DFT results

PbAs2Te4 (R-3m), on the lattice of GeAs2Te4 by rVV10 -> lowest q = 0 optical phonon frequency ν_opt (minus sign if imaginary) 42.61 cm^-1
ordered SnS0.4Te0.6 (C2/m), on the lattice of Ge5S2Te3 by r2SCAN meta-GGA -> lowest q = 0 optical phonon frequency ν_opt (minus sign if imaginary) -25.02 cm^-1
ScMoN3 (Pmc2_1) by PET-OMat-S+D3(BJ) (machine-learned potential) -> lowest q = 0 optical phonon frequency ν_opt (minus sign if imaginary) 77.67 cm^-1
In3AsSb2 (P3m1) by r2SCAN meta-GGA -> lowest q = 0 optical phonon frequency ν_opt (minus sign if imaginary) 32.23 cm^-1
GaAl2B2As5 (R3m) by PET-OMat-S (machine-learned potential) -> lowest q = 0 optical phonon frequency ν_opt (minus sign if imaginary) 51.65 cm^-1
SrAl2Te4 (P4/nbm) by r2SCAN meta-GGA -> lowest q = 0 optical phonon frequency ν_opt (minus sign if imaginary) 42.91 cm^-1, average high-frequency dielectric constant 6.356, zero-frequency electronic refractive index (directional average) 2.521
Zr2SiPTe2 (P-4m2) by r2SCAN+D3(BJ) -> lowest q = 0 optical phonon frequency ν_opt (minus sign if imaginary) 66.34 cm^-1
Pd2Au3In3 (P-62m) by PET-OMat-S (machine-learned potential) -> lowest q = 0 optical phonon frequency ν_opt (minus sign if imaginary) 35.74 cm^-1
orthorhombic CuGeO3 (Pmma), +0.5% biaxial strain in the (001) plane by rVV10 (remark: not the ground state) -> lowest q = 0 optical phonon frequency ν_opt (minus sign if imaginary) 56.50 cm^-1
CdZn3S3Te (Cm), +1.5% uniaxial strain along [100] by Stillinger-Weber (force field) -> lowest q = 0 optical phonon frequency ν_opt (minus sign if imaginary) 76.65 cm^-1
Ca6ZrSe8 (Fm-3m), -2.4% biaxial strain in the (111) plane by r2SCAN meta-GGA -> lowest q = 0 optical phonon frequency ν_opt (minus sign if imaginary) 75.21 cm^-1, average high-frequency dielectric constant 5.473, zero-frequency electronic refractive index (directional average) 2.339
TiLiB (Cmcm) by r2SCAN meta-GGA -> lowest q = 0 optical phonon frequency ν_opt (minus sign if imaginary) 208.3 cm^-1
YNaSTe (R3m), on the lattice of YInSTe by HSE06 hybrid DFT -> lowest q = 0 optical phonon frequency ν_opt (minus sign if imaginary) 66.24 cm^-1
Y2AgAuTe (P-6m2), at 1.5 GPa by MACE-MPA-0 (machine-learned potential) -> lowest q = 0 optical phonon frequency ν_opt (minus sign if imaginary) 48.59 cm^-1
TiMoNiAl (F-43m) by HSE06 hybrid DFT -> lowest q = 0 optical phonon frequency ν_opt (minus sign if imaginary) 190.9 cm^-1
Sc4Pd3PtBi4 (P-43m) by r2SCAN meta-GGA -> lowest q = 0 optical phonon frequency ν_opt (minus sign if imaginary) 70.37 cm^-1
SbAlF6 (R-3) by PET-OMat-S (machine-learned potential) -> lowest q = 0 optical phonon frequency ν_opt (minus sign if imaginary) 82.87 cm^-1
HfSn4Se9Te (P3m1) by rVV10 -> lowest q = 0 optical phonon frequency ν_opt (minus sign if imaginary) 11.99 cm^-1
ordered BeAs0.5P3.5 (P1) by r2SCAN meta-GGA -> lowest q = 0 optical phonon frequency ν_opt (minus sign if imaginary) 139.7 cm^-1
Zr2Ti3WC6 (P4/mmm) by DFT (PBEsol) -> lowest q = 0 optical phonon frequency ν_opt (minus sign if imaginary) 97.47 cm^-1
MgPtO3 (Cmcm) by HSE06 hybrid DFT -> lowest q = 0 optical phonon frequency ν_opt (minus sign if imaginary) 76.44 cm^-1
ZrPt5 (Cmmm) by r2SCAN meta-GGA -> lowest q = 0 optical phonon frequency ν_opt (minus sign if imaginary) 89.73 cm^-1
Al4SnSiTe2 (I-4) by DFT-LDA -> lowest q = 0 optical phonon frequency ν_opt (minus sign if imaginary) 67.13 cm^-1
AgMn2InTe4 (I-42m), -1.5% biaxial strain in the (001) plane by MACE-MPA-0+D3(BJ) (machine-learned potential) -> lowest q = 0 optical phonon frequency ν_opt (minus sign if imaginary) 35.49 cm^-1